Computed values

compound, space group, theory, result
Mn3Ru3Sn2, No. 187, r²SCAN, density 9.41 g/cm³; energy above competing phases 170 meV/atom; cohesive energy 4.43 eV/atom; states at Fermi level 0.79 per eV per atom
LiCrB2O5(OH), No. 2, r2SCAN+U, density 3.55 g/cm³; energy above competing phases 100 meV/atom
Sr5Sn2Ge, No. 57, r²SCAN, density 4.28 g/cm³; energy above competing phases 6 meV/atom; cohesive energy 3.16 eV/atom; states at Fermi level 0.13 per eV per atom
YV6S8, P1, r²SCAN, density 3.96 g/cm³; energy above competing phases 165 meV/atom; cohesive energy 5.05 eV/atom; states at Fermi level 0.21 per eV per atom
Lu2CuFeO5, No. 31, r2SCAN+U, density 7.69 g/cm³; energy above competing phases 21 meV/atom
MnFeF6, C2/c, r2SCAN+U, density 3.71 g/cm³; energy above competing phases 15 meV/atom
ScIn2N3, P3m1, r²SCAN, density 6.20 g/cm³; energy above competing phases 102 meV/atom; cohesive energy 4.56 eV/atom; states at Fermi level 0.06 per eV per atom
Co2RhSb3, P63/mcm, r2SCAN+rVV10, density 9.35 g/cm³; energy above competing phases 104 meV/atom; cohesive energy 4.22 eV/atom; states at Fermi level 0.47 per eV per atom
Ge2Si, Imma, r²SCAN, density 4.38 g/cm³; energy above competing phases 8 meV/atom; cohesive energy 4.13 eV/atom
Ac2Ge3O9, No. 197, r²SCAN, density 7.32 g/cm³; energy above competing phases 76 meV/atom; cohesive energy 5.67 eV/atom
BaCo2NbN3, No. 129, r²SCAN, density 6.56 g/cm³; energy above competing phases 189 meV/atom; cohesive energy 5.18 eV/atom; states at Fermi level 0.49 per eV per atom
In2WO3, No. 1, r²SCAN, density 7.17 g/cm³; cohesive energy 5.07 eV/atom; states at Fermi level 0.29 per eV per atom
Co2GeB, No. 187, r²SCAN, density 8.05 g/cm³; cohesive energy 4.80 eV/atom; states at Fermi level 0.352 per eV per atom
Ba2ZnZrS5, No. 63, r²SCAN, density 4.33 g/cm³; energy above competing phases 87 meV/atom; cohesive energy 4.76 eV/atom
U2Re3Si, No. 194, r²SCAN, density 16.91 g/cm³; cohesive energy 6.60 eV/atom; states at Fermi level 0.954 per eV per atom
SrMn2P2, P-3m1, r2SCAN+rVV10, density 4.13 g/cm³; cohesive energy 4.17 eV/atom